{"formula": "low-density a-InGaZnO₄ (ρ = 5.24 g/cm³)", "case": "H atom (neighbours Zn at 1.73 Å (which has 3 O), In at 1.90 Å (4 O); nearest O at 2.63 and 2.94 Å) at an O vacancy holding one H (charge +1; as H on metal; the missing O was bonded to 1 In, 1 Ga and 1 Zn; nearest metals In at 2.1 Å, Zn at 2.4 Å, Ga at 3.3 Å, In at 3.5 Å and Zn at 3.7 Å)", "xc": "HSE06 on r²SCAN geometries", "remark": "such values missed their lab check, which had only other elements; a learned potential made the glass; includes a lasting rearrangement of the glass", "C_Q(²H) [MHz]": 0.051, "asymmetry ηQ of the quadrupole coupling tensor": 0.44}